First-principles data

1. CsBeF3 (Pnma): HSE06+D3 (remark: with a line 90% as strong at 806 cm⁻¹) HSE06 frequency of the most intense IR mode 928 cm-1
2. CuGeAsS (R3m): HSE (remark: with a line 89% as strong at 267 cm⁻¹) HSE06 frequency of the most intense IR mode 406 cm-1
3. double perovskite La2MnTiO6: HSE (remark: with a line 90% as strong at 204 cm⁻¹) HSE06 frequency of the most intense IR mode 360 cm-1
4. ScInS3 (Cmc21): HSE06+D3 (remark: with a line 91% as strong at 273 cm⁻¹) HSE06 frequency of the most intense IR mode 283 cm-1
5. Sr2CuTeO6 (I4/m): HSE (remark: with a line 82% as strong at 375 cm⁻¹) HSE06 frequency of the most intense IR mode 669 cm-1
6. La3FeO6 (Cmc21): HSE (remark: with a line 98% as strong at 286 cm⁻¹) HSE06 frequency of the most intense IR mode 301 cm-1
7. CuZn2GaTe4 (I-42m): HSE (remark: with a line 92% as strong at 175 cm⁻¹) HSE06 frequency of the most intense IR mode 203 cm-1
8. Ca2MnWO6 (P21/c): HSE (remark: with a line 97% as strong at 348 cm⁻¹) HSE06 frequency of the most intense IR mode 566 cm-1
9. Ca(OH)I (P63mc): HSE06+D3 (remark: with a line 86% as strong at 300 cm⁻¹) HSE06 frequency of the most intense IR mode 690 cm-1
10. Mn3O2F4 (P42/mnm): HSE (remark: with a line 91% as strong at 355 cm⁻¹) HSE06 frequency of the most intense IR mode 618 cm-1
11. CuCd2AlS4 (Cm): HSE (remark: with a line 94% as strong at 407 cm⁻¹) HSE06 frequency of the most intense IR mode 347 cm-1
12. In2Ga3P3S3 (Pmm2): HSE (remark: with a line 93% as strong at 340 cm⁻¹) HSE06 frequency of the most intense IR mode 324 cm-1
13. Rb2SnO2 (P212121): HSE06+D3 (remark: with a line 90% as strong at 533 cm⁻¹) HSE06 frequency of the most intense IR mode 507 cm-1
14. ZnMnGeO4 (Pnma): HSE (remark: with a line 88% as strong at 430 cm⁻¹) HSE06 frequency of the most intense IR mode 331 cm-1
15. Ag2ZnMnO4 (P2/c): HSE (remark: with a line 83% as strong at 410 cm⁻¹) HSE06 frequency of the most intense IR mode 612 cm-1
16. Ca2Cu(PO4)2 (C2/m): HSE (remark: relaxed again into space group P-1, with a line 84% as strong at 1051 cm⁻¹) HSE06 frequency of the most intense IR mode 1005 cm-1
17. SrBiO3 (P21/c): HSE (remark: with a line 94% as strong at 251 cm⁻¹) HSE06 frequency of the most intense IR mode 431 cm-1
18. Ca3PbTi4O12 (Pm): HSE (remark: with a line 91% as strong at 194 cm⁻¹) HSE06 frequency of the most intense IR mode 94 cm-1